DFT results

Calculations on C on O's site next to F on O's site in α-Al2O3 (space group R-3c) (charge -3, C1 symmetry, local vibrational mode: the 2nd highest of 2) with RPBE at r²SCAN's lattice (remark: its lab check passed, but had no case like this; may lie within the host's longitudinal optical band) yield a vibrational wavenumber in the harmonic approximation using a cell with 80 sites and a single k point of 902 cm-1.
With r²SCAN+rVV10, we obtain for the band of the bend of OH bonded to Si (2 modes per cell) at the reacting site before the step O-H* + SiMe3(NMe2) → O-SiMe3* + HNMe2 on β-Si3N4(0001) with surface densities of 6.0 nm⁻² for OH and 6.0 nm⁻² for NH (1.5 nm² cell) (remark: such values missed their lab check in r2SCAN+rVV10) an ω_harm (intensity-weighted mean) of 990 cm-1 and a vibrational wavenumber in the harmonic approximation with hydrogen exchanged for deuterium of 755 cm-1.
Calculations on the band of the rock of GeH3 bonded to Si (mixed with the motion of the slab's own bonds; 4 modes per cell) at the reacting site after the step Ge2H6(g) → GeH3* + GeH3* (at an adatom and the nearest rest atom (bare Si and bare Si)) on bare Si(111)-2×2 with adatoms (1.5 nm² cell) with r²SCAN+rVV10 (remark: the product may have lower forms) yield an ω_harm (intensity-weighted mean) of 449 cm-1 and a vibrational wavenumber in the harmonic approximation with hydrogen exchanged for deuterium of 346 cm-1.
Calculations on the band of the antisymmetric C-H stretch of CH3 bonded to Si (6 modes per cell) at the reacting site before the step SiMe3* → SiMe2* + Me* (earlier: SiMe3(NMe2) dissociates at its bond to NMe2) on Ir(111) with no preadsorbed species (1.0 nm² cell) with r²SCAN+rVV10 (remark: such values missed their lab check in r2SCAN+rVV10) yield an ω_harm (intensity-weighted mean) of 3070 cm-1, an anharmonic wavenumber ν̃_anh (Morse approximation) of 2940 cm-1 and a vibrational wavenumber in the harmonic approximation with hydrogen exchanged for deuterium of 2269 cm-1.